bare Ru(0001) versus α-cristobalite SiO2(101) with 4.9 Cl per nm², initial uptake of tricarbonyl(trimethylenemethane)ruthenium after the inhibitor (dimethylamino)trimethylsilane (100 Pa; a full layer wherever it stays), precursor pressure of 10 Pa by transition-state theory on rev-vdW-DF2//r²SCAN+rVV10 (no better than guessing on published processes) (remark: this method missed its lab check on sticking probabilities; first steps on ideal surfaces, not a film's selectivity; this approach missed its lab check on selectivity; uptake on Ru(0001) is rough) -> log10 of the uptake rate on Ru(0001) over that on chlorinated cristobalite (150 °C) 2.4, log10 of the uptake rate on Ru(0001) over that on chlorinated cristobalite (250 °C) 1.5, log10 of the uptake rate on Ru(0001) over that on chlorinated cristobalite (350 °C) 0.8